First-principles data

Crystal; Space group; Functional; Result; observed
Al₂LiKS₄; No. 82; DFT-PBEsol; D_calc 2.14 g/cm³; -
AuCuBr₄; No. 84; r²SCAN+rVV10; "D_calc 5.51 g/cm³; E_hull (compound itself excluded from the hull) 31 meV atom⁻¹; crystal binding energy relative to isolated atoms 2.57 eV/atom"; -
BeB2C2; Pmmn; DFT (r2SCAN); "D_calc 2.33 g/cm³; crystal binding energy relative to isolated atoms 6.43 eV/atom"; -
potassium nitrite (KNO₂); No. 8; r²SCAN+rVV10; "D_calc 2.05 g/cm³; E_hull (compound itself excluded from the hull) 31 meV atom⁻¹; crystal binding energy relative to isolated atoms 3.87 eV/atom"; density 1.915 g/cm³ (monoclinic)
Mg₄BaSi₂; No. 65; r²SCAN+rVV10; "D_calc 2.93 g/cm³; E_hull (compound itself excluded from the hull) 33 meV atom⁻¹; crystal binding energy relative to isolated atoms 3.01 eV/atom; total DOS at the Fermi energy 0.28 per eV per atom"; -
BiHoPb₂O₆; No. 146; DFT (r2SCAN); "D_calc 9.54 g/cm³; E_hull (compound itself excluded from the hull) 53 meV atom⁻¹"; -
spinel cadmium aluminate; -; DFT (r2SCAN); "D_calc 5.21 g/cm³; E_hull (compound itself excluded from the hull) 28 meV atom⁻¹; crystal binding energy relative to isolated atoms 5.50 eV/atom"; -
Rh6PbAs4; P-6m2; DFT (r2SCAN); "D_calc 10.78 g/cm³; E_hull (compound itself excluded from the hull) 47 meV atom⁻¹; crystal binding energy relative to isolated atoms 4.71 eV/atom; total DOS at the Fermi energy 0.55 per eV per atom"; -
Sc₃Dy₂S₆; No. 12; DFT (r2SCAN); "D_calc 4.79 g/cm³; E_hull (compound itself excluded from the hull) 2 meV atom⁻¹; total DOS at the Fermi energy 0.42 per eV per atom"; -
VTaCu₆Se₈; No. 115; DFT (r2SCAN); "D_calc 5.81 g/cm³; E_hull (compound itself excluded from the hull) 0 meV atom⁻¹; crystal binding energy relative to isolated atoms 4.10 eV/atom"; -
cesium hexachloromolybdate(IV) (Cs₂MoCl₆); No. 139; r²SCAN+rVV10; "D_calc 3.61 g/cm³; E_hull (compound itself excluded from the hull) -69 meV atom⁻¹; crystal binding energy relative to isolated atoms 3.55 eV/atom"; -
lanthanum sulfide bromide (LaSBr); No. 189; DFT (r2SCAN); "D_calc 5.31 g/cm³; E_hull (compound itself excluded from the hull) 110 meV atom⁻¹; crystal binding energy relative to isolated atoms 5.08 eV/atom"; LaSBr (CeSI type, orthorhombic, Pbca): density 4.72 g/cm³ (X-ray density)
InNa₂O₂F; No. 194; DFT (r2SCAN); "D_calc 4.74 g/cm³; crystal binding energy relative to isolated atoms 4.07 eV/atom"; -
LuMg2B6; P6/mmm; DFT (r2SCAN); "D_calc 5.27 g/cm³; E_hull (compound itself excluded from the hull) 13 meV atom⁻¹; crystal binding energy relative to isolated atoms 5.37 eV/atom; total DOS at the Fermi energy 0.18 per eV per atom"; -
niobium oxide diiodide (NbOI₂); No. 5; rev-vdW-DF2; "D_calc 5.56 g/cm³; E_hull (compound itself excluded from the hull) -35 meV atom⁻¹"; -
monoclinic tungsten dioxide; -; r²SCAN+U; D_calc 10.46 g/cm³; density 10.82 g/cm³ (MoO2 type, monoclinic, X-ray)
tungsten trioxide (WO₃); No. 167; DFT (r2SCAN); "D_calc 7.37 g/cm³; E_hull (compound itself excluded from the hull) 35 meV atom⁻¹"; WO3 (P21/c): density 7.16 g/cm³
Co₂KP₂; No. 139; DFT (r2SCAN); "D_calc 4.15 g/cm³; E_hull (compound itself excluded from the hull) -84 meV atom⁻¹; crystal binding energy relative to isolated atoms 4.00 eV/atom; total DOS at the Fermi energy 0.34 per eV per atom"; -
AgK₂AsBr₆; No. 225; r²SCAN+rVV10; "D_calc 3.97 g/cm³; E_hull (compound itself excluded from the hull) 36 meV atom⁻¹; crystal binding energy relative to isolated atoms 2.74 eV/atom"; -
Ca2SnGe3Te6; Pm; rev-vdW-DF2; "D_calc 5.33 g/cm³; E_hull (compound itself excluded from the hull) 46 meV atom⁻¹"; -
sodium hexathiohypodiphosphate (Na₄P₂S₆); No. 12; DFT (r2SCAN); "D_calc 2.11 g/cm³; E_hull (compound itself excluded from the hull) -51 meV atom⁻¹; crystal binding energy relative to isolated atoms 3.41 eV/atom"; -
Au₃CsS₂; No. 164; r²SCAN+rVV10; "D_calc 7.84 g/cm³; E_hull (compound itself excluded from the hull) -30 meV atom⁻¹; crystal binding energy relative to isolated atoms 3.58 eV/atom"; -
ZrLiP; No. 194; DFT (r2SCAN); "D_calc 4.81 g/cm³; crystal binding energy relative to isolated atoms 4.49 eV/atom; total DOS at the Fermi energy 0.313 per eV per atom"; -
RuLaGeSi; No. 63; DFT (r2SCAN); "D_calc 7.13 g/cm³; E_hull (compound itself excluded from the hull) -28 meV atom⁻¹; crystal binding energy relative to isolated atoms 5.60 eV/atom; total DOS at the Fermi energy 0.34 per eV per atom"; -
CuPd₃H₄; No. 221; DFT (r2SCAN); "D_calc 9.68 g/cm³; E_hull (compound itself excluded from the hull) 74 meV atom⁻¹; crystal binding energy relative to isolated atoms 3.21 eV/atom; total DOS at the Fermi energy 0.23 per eV per atom"; -
TaIn₂Se₂; No. 160; r²SCAN+rVV10; "D_calc 7.89 g/cm³; E_hull (compound itself excluded from the hull) 9 meV atom⁻¹; crystal binding energy relative to isolated atoms 4.40 eV/atom; total DOS at the Fermi energy 0.31 per eV per atom"; -
NaAlH4; I-4; DFT-PBEsol; D_calc 1.09 g/cm³; NaAlH4 (phase not stated): density 1.28 g/cm³ (experimental density, tetragonal)
AlTl₃HgMg₅; No. 99; DFT-PBE; "D_calc 6.84 g/cm³; E_hull (compound itself excluded from the hull) 40 meV atom⁻¹; crystal binding energy relative to isolated atoms 1.76 eV/atom; total DOS at the Fermi energy 0.43 per eV per atom"; -
NiKP; No. 139; DFT-PBEsol; "D_calc 3.17 g/cm³; total DOS at the Fermi energy 0.52 per eV per atom"; -
Al₂Rb₂Sb₂O₇; No. 164; DFT (r2SCAN); "D_calc 4.10 g/cm³; E_hull (compound itself excluded from the hull) -52 meV atom⁻¹; crystal binding energy relative to isolated atoms 4.92 eV/atom"; -
SnAg₂Br₆; No. 8; r²SCAN+rVV10; "D_calc 5.28 g/cm³; E_hull (compound itself excluded from the hull) 64 meV atom⁻¹; crystal binding energy relative to isolated atoms 2.63 eV/atom"; -
silicon difluoride (SiF₂); No. 62; r²SCAN+rVV10; "D_calc 2.59 g/cm³; crystal binding energy relative to isolated atoms 4.84 eV/atom"; -